At the GGA-PBEsol level, the band of the antisymmetric deformation of CH3 bonded to O (6 modes per cell) at the reacting site before the step O-H* + O-Hf(OMe)3* → (O)2Hf(OMe)2* + MeOH (earlier: Hf(OMe)4 monomer binds at O-H and loses OMe as MeOH) on a-SiO2 (4.1 OH/nm²) (1.5 nm² surface cell) (remark: not checked against measurements; one small patch, and a learned potential made the glass; rough, from few k-points) shows an infrared intensity (per cell, summed over both in-plane directions) of 29 km/mol.